Calculated properties

With PBEsol, we obtain for the band of the O-H stretch of hydrogen-bonded OH bonded to Si (the higher in wavenumber of 2 such; 7 modes per cell) on α-quartz SiO2(0001) with 9.7 geminal silanols per nm² (1.4 nm² surface cell) (remark: not checked against measurements) an integrated IR absorption intensity per cell, polarised along the surface normal of 0.1 km/mol.
Calculations on the band of the bend of H bonded to Ge and Si (mixed with the bend of SiH bonded to three Si; the lower in wavenumber of 2 such; one mode per cell) at the reacting site after the step GeH3* → GeH* + H2(g) (at two bonded surface atoms (Si-GeH3 and Si-H)) on H/Si(110) (H-capped everywhere but the reacting site) (1.3 nm² surface cell) with r²SCAN+rVV10 (remark: not checked against measurements; this method's intensities are noisy on Si and Ge, and weak ones by twofold or more; the product may have lower forms) yield an integrated IR absorption intensity per cell, polarised along the surface normal of 0.4 km/mol.